As4HgIn2Si (I-42m), temperature: 300, grain: 50
functional: Boltzmann equation in PET-MAD, on a structure that the potential relaxed and DFT didn't
mean lattice thermal conductivity κ_L at 300 K (BTE, machine learning potential): 5.82 W m⁻¹ K⁻¹
κ_ph at 300 K along the most thermally conductive direction, from the BTE using a machine learning potential (MLP): 6.08 W m⁻¹ K⁻¹
smallest principal value of the MLIP-based BTE lattice thermal conductivity tensor at 300 K: 5.30 W m⁻¹ K⁻¹
κ_L,max/κ_L,min at 300 K (MLIP, BTE): 1.15
isotropic average of κ_l at 300 K in the absence of isotopic disorder (MLFF-based Boltzmann transport calculation): 5.84 W m⁻¹ K⁻¹
mean ratio of phonon linewidth to phonon frequency at 300 K from the Boltzmann equation with MLIP force constants: 1.26 %

Ag4NiO6Pb (P3), temperature: 300
functional: Boltzmann equation in PET-MAD, on a structure that the potential relaxed and DFT didn't
mean lattice thermal conductivity κ_L at 300 K (BTE, machine learning potential): 1.49 W m⁻¹ K⁻¹
κ_ph at 300 K along the most thermally conductive direction, from the BTE using a machine learning potential (MLP): 2.08 W m⁻¹ K⁻¹
smallest principal value of the MLIP-based BTE lattice thermal conductivity tensor at 300 K: 1.19 W m⁻¹ K⁻¹
κ_L,max/κ_L,min at 300 K (MLIP, BTE): 1.75
isotropic average of κ_l at 300 K in the absence of isotopic disorder (MLFF-based Boltzmann transport calculation): 1.49 W m⁻¹ K⁻¹
mean ratio of phonon linewidth to phonon frequency at 300 K from the Boltzmann equation with MLIP force constants: 4.09 %

Ag2MgSiTe4 (Pmn2_1), temperature: 300
functional: Boltzmann equation in PET-MAD, on a structure that the potential relaxed and DFT didn't
mean lattice thermal conductivity κ_L at 300 K (BTE, machine learning potential): 1.10 W m⁻¹ K⁻¹
κ_ph at 300 K along the most thermally conductive direction, from the BTE using a machine learning potential (MLP): 1.18 W m⁻¹ K⁻¹
smallest principal value of the MLIP-based BTE lattice thermal conductivity tensor at 300 K: 1.02 W m⁻¹ K⁻¹
κ_L,max/κ_L,min at 300 K (MLIP, BTE): 1.16
isotropic average of κ_l at 300 K in the absence of isotopic disorder (MLFF-based Boltzmann transport calculation): 1.12 W m⁻¹ K⁻¹
mean ratio of phonon linewidth to phonon frequency at 300 K from the Boltzmann equation with MLIP force constants: 2.99 %

BClS (P6_3mc), temperature: 300, grain: 20
functional: Boltzmann equation in PET-MAD, on a structure that the potential relaxed and DFT didn't
mean lattice thermal conductivity κ_L at 300 K (BTE, machine learning potential): 32.54 W m⁻¹ K⁻¹
κ_ph at 300 K along the most thermally conductive direction, from the BTE using a machine learning potential (MLP): 48.17 W m⁻¹ K⁻¹
smallest principal value of the MLIP-based BTE lattice thermal conductivity tensor at 300 K: 1.27 W m⁻¹ K⁻¹
κ_L,max/κ_L,min at 300 K (MLIP, BTE): 38.04
isotropic average of κ_l at 300 K in the absence of isotopic disorder (MLFF-based Boltzmann transport calculation): 36.11 W m⁻¹ K⁻¹
mean ratio of phonon linewidth to phonon frequency at 300 K from the Boltzmann equation with MLIP force constants: 0.62 %

Se3SnZr (R-3), temperature: 300
functional: Boltzmann equation in PET-MAD, on a structure that the potential relaxed and DFT didn't
mean lattice thermal conductivity κ_L at 300 K (BTE, machine learning potential): 0.99 W m⁻¹ K⁻¹
κ_ph at 300 K along the most thermally conductive direction, from the BTE using a machine learning potential (MLP): 1.01 W m⁻¹ K⁻¹
smallest principal value of the MLIP-based BTE lattice thermal conductivity tensor at 300 K: 0.93 W m⁻¹ K⁻¹
κ_L,max/κ_L,min at 300 K (MLIP, BTE): 1.09
isotropic average of κ_l at 300 K in the absence of isotopic disorder (MLFF-based Boltzmann transport calculation): 0.99 W m⁻¹ K⁻¹
mean ratio of phonon linewidth to phonon frequency at 300 K from the Boltzmann equation with MLIP force constants: 4.90 %

Cu2GdO4Y (P-3m1), temperature: 300
functional: Boltzmann equation in PET-OMat, on a structure that the potential relaxed and DFT didn't
mean lattice thermal conductivity κ_L at 300 K (BTE, machine learning potential): 14.72 W m⁻¹ K⁻¹
κ_ph at 300 K along the most thermally conductive direction, from the BTE using a machine learning potential (MLP): 17.54 W m⁻¹ K⁻¹
smallest principal value of the MLIP-based BTE lattice thermal conductivity tensor at 300 K: 13.31 W m⁻¹ K⁻¹
κ_L,max/κ_L,min at 300 K (MLIP, BTE): 1.32
isotropic average of κ_l at 300 K in the absence of isotopic disorder (MLFF-based Boltzmann transport calculation): 14.90 W m⁻¹ K⁻¹
mean ratio of phonon linewidth to phonon frequency at 300 K from the Boltzmann equation with MLIP force constants: 2.66 %

CaMg2P2 (P-3m1), temperature: 300
functional: Boltzmann equation in PET-MAD, on a structure that the potential relaxed and DFT didn't
mean lattice thermal conductivity κ_L at 300 K (BTE, machine learning potential): 8.04 W m⁻¹ K⁻¹
κ_ph at 300 K along the most thermally conductive direction, from the BTE using a machine learning potential (MLP): 8.56 W m⁻¹ K⁻¹
smallest principal value of the MLIP-based BTE lattice thermal conductivity tensor at 300 K: 7.01 W m⁻¹ K⁻¹
κ_L,max/κ_L,min at 300 K (MLIP, BTE): 1.22
isotropic average of κ_l at 300 K in the absence of isotopic disorder (MLFF-based Boltzmann transport calculation): 8.24 W m⁻¹ K⁻¹
mean ratio of phonon linewidth to phonon frequency at 300 K from the Boltzmann equation with MLIP force constants: 1.15 %

Tb4Ga2O9 (P21/c), temperature: 300
functional: Boltzmann equation in PET-OMat, on a structure that the potential relaxed and DFT didn't
mean lattice thermal conductivity κ_L at 300 K (BTE, machine learning potential): 1.90 W m⁻¹ K⁻¹
κ_ph at 300 K along the most thermally conductive direction, from the BTE using a machine learning potential (MLP): 2.19 W m⁻¹ K⁻¹
smallest principal value of the MLIP-based BTE lattice thermal conductivity tensor at 300 K: 1.54 W m⁻¹ K⁻¹
κ_L,max/κ_L,min at 300 K (MLIP, BTE): 1.42
isotropic average of κ_l at 300 K in the absence of isotopic disorder (MLFF-based Boltzmann transport calculation): 1.90 W m⁻¹ K⁻¹
mean ratio of phonon linewidth to phonon frequency at 300 K from the Boltzmann equation with MLIP force constants: 3.70 %